Calculated properties

rev-vdW-DF2 predicts that Cl adatom overlayer on Si/Ti-terminated Ti5Si3(0001) (1.44 nm² surface supercell) (remark: the surface itself rearranges; the program warned about an electronic state) has an electron work function at a surface coverage of 9.7 nm⁻² of 5.70 eV and a mean Bader partial charge summed over each adsorbate, at 9.7 adsorbates per square nanometer of -0.61 e.
r²SCAN gives the As_Si substitutional defect at the (112) symmetric [1-10]-tilt grain boundary in C11b WSi2 (substitutional solute on the Si sublattice at the boundary plane, 0.82 nm²/solute) (remark: not checked against measurements; the solute relaxes over 1 Å off that site) a segregation energy relative to a substitutional site in bulk WSi2 (negative = favorable segregation) of -0.80 eV.
HSE06 gives a tungsten atom occupying an yttrium lattice site in YAl3N4 (yttrium aluminum nitride) (space group Cm) (chemically ordered alloy) a nearest-neighbor W-N distance (charge state +3) of 1.84 Å, an off-center distance of the W dopant, charge state +3 of 0.03 Å, a nearest-neighbor W-N distance (charge state +2) of 1.89 Å, an off-center distance of the W dopant, charge state +2 of 0.01 Å, a nearest-neighbor W-N distance (charge state +1) of 1.95 Å and an off-center distance of the W dopant, charge state +1 of 0.14 Å.
rev-vdW-DF2 gives CO2* on Al/Ni-terminated NiAl(110) precovered with 4.3 CO/nm² (0.94 nm² surface supercell) a shortest O–Al bond length between adsorbate and surface of 1.91 Å, a shortest C–Ni bond length between adsorbate and surface of 1.92 Å, a shortest C–Al bond length between adsorbate and surface of 2.39 Å and a d_max(O-C) within the adsorbate of 1.31 Å.
rev-vdW-DF2 predicts that Cu in place of one Ni atom in the top plane of the ferromagnetic Ni(111) surface (remark: this method missed its lab check on pure metals) has a ΔE for host + Cu(s) → host with Cu replacing one Ni + Ni(s, ferromagnetic) of -0.09 eV and an energy of segregation from the corresponding site 4.0 Å deep to this site (negative if favorable) of -0.28 eV.
rev-vdW-DF2 on r2SCAN+rVV10 geometries predicts that one Ne atom in a-SiO2 with a low mass density (guest in the most stable position of one cell, its centre 3.07 Å from the nearest atom of the empty glass, nearest guest–host pair Ne–O at 3.08 Å) (remark: not checked against measurements; the glass is a bond-switching model) has a dissolution energy (referenced to the free gas, negative if favorable) of -0.08 eV.
rev-vdW-DF2 gives AlH2(acac) adsorbed on the Ir(111) surface (acac: acetylacetonate) (remark: a bond is so stretched that an adsorbate may be little more than its pieces) a ΔZPVE on adsorption of 0.04 eV, an adsorbate net charge from Bader charge analysis of 1.08 e, a ΔWF on adsorption, 1.03 nm² per adsorbate of -1.86 eV and an ω_max of the adsorbate (harmonic) of 3120 cm⁻¹.
ωB97M-V//ωB97X-D3(BJ) predicts that the gas-phase oxidative addition Mo(CH2CHCH2)Cp(CO) + SiH2Cl2 → Mo(CH2CHCH2)(SiH2Cl)CpCl(CO) (remark: this method missed its lab check on transition metals' reaction enthalpies) has a H(products) − H(reactants) at 298 K of -92.9 kJ/mol, a molar Gibbs energy change on reaction at 100 °C and a pressure of 1 bar of -20.1 kJ/mol, a molar Gibbs energy change on reaction at 200 °C and a pressure of 1 bar of -0.4 kJ/mol, a molar Gibbs energy change on reaction at 300 °C and a pressure of 1 bar of 19.1 kJ/mol and a molar Gibbs energy change on reaction at 400 °C and a pressure of 1 bar of 38.4 kJ/mol.